rev-vdW-DF2//r2SCAN+rVV10 run on OH-terminated amorphous HfO2 (6.7 OH/nm²), reaction O-AlMe2* + H2O → O-AlMe(OH)* + CH4 (co-reactant's ligand exchange; following O-H* + AlMe3 → O-AlMe2* + CH4; the grafted Al is bonded to one O and one OH of the surface), cell cross-section 1.19 nm² parallel to the surface (remark: not checked against measurements; one patch of a glass that a learned potential made) finished: adsorption energy before reaction (negative if bound) = -0.61 eV, reaction energy (from the separated reactants to the separated products, at the best site found) = -2.00 eV